1. α-cristobalite SiO2(101) with 4.9 single silanols per nm², C atom (in C2H6Ga; bonded to 2 H, C and Ga) of the adsorbed product of the step O-GaEt2* → O-GaHEt* + CH2=CH2 (earlier: GaEt3 binds at O-H and loses Et as C2H6), coverage 0.61 per nm²: r²SCAN on r²SCAN+rVV10 geometries (remark: the product may have lower forms) atoms-in-molecules (AIM) charge on C in the ground state -0.35 e, final-state Bader charge of C, including the core-hole charge -1.17 e, adsorbate's uptake of Bader electrons in response to core ionisation (overstates the charge transfer) 0.13
2. hydroxylated m-HfO2(-111) with 2.3 terminal OH, 2.3 bridging OH and 2.3 H2O per nm², reaction O-H* + MoO2Cl2 → O-MoO2Cl* + HCl (first ligand exchange), cell area 1.31 nm²: r²SCAN+rVV10 (remark: other bonds change too) theoretical E_LUMO − E_HOMO of the thin slab after the step (surface states counted, any volatile product removed) 2.74 eV